Computed values

Within HSE06-D3(BJ) on r2SCAN+rVV10 geometries, one Ar atom on free-standing single-layer 1H-MoS$_{2}$ with an opposite-face S divacancy of minimal separation (TS geometry for crossing the membrane) (remark: bonds of the sheet break open; new bonds form within the sheet) is found to have a size of the largest atomic moment that opposes the main one (in its PAW sphere) of 0.86 μB, a size of the largest atomic moment (in its PAW sphere) of 0.86 μB and a calculated gap between the filled and empty levels at Γ (in a periodic sheet of 79 atoms) of 1.15 eV.
Ar/1H-WSe$_{2}$ (one Ar atom, pristine free-standing monolayer) (at its minimum within the opening) was studied in RPBE-D3(0) on r2SCAN+rVV10 geometries (remark: bonds of the sheet break open; new bonds form within the sheet), where its size of the largest atomic moment that opposes the main one (in its PAW sphere) equals 0.16 μB and its size of the largest atomic moment (in its PAW sphere) equals 0.16 μB.